{"formula": "Ni2CuAuSn8", "sg": "P4/mmm", "case": "2 + 2 superlattice", "xc": "DFT-PBEsol", "remark": "doubtful: the k-mesh, or the interpolation on it, may be too coarse", "near-Fermi-level density of states (DOS, window half-width ≈ 0.4 eV) [states/eV per atom]": 0.451}
{"formula": "A15 niobium-tin", "sg": "Pm-3n", "xc": "hybrid DFT (HSE06)", "near-Fermi-level density of states (DOS, window half-width ≈ 0.4 eV) [states/eV per atom]": 0.976}